Calculated properties

Q: What does r²SCAN give for BaCu$_{2}$InSe$_{3}$S in Cm (under uniaxial strain of -4.5% in the [010] direction, other dimensions fixed)?
A: The computed electronic band gap is 0.0 eV.